Task: estimate the RPBE//r2SCAN+rVV10 result for the etch step (*O)3Si(NH2) + HCl(g) → (*O)3SiCl + NH3(g) (HCl replacing NH2) on (101) surface of α-cristobalite SiO2 with a single-silanol density of 4.9 nm⁻² (1.63 nm² slab model) (remark: r2SCAN+rVV10 missed its lab check on barriers; a higher saddle may lie on the way; the saddle covers only a later part of the step).
Answer: kinetic barrier from the starting point of the reaction pathway 0.89 eV and TS energy relative to isolated reactants 0.41 eV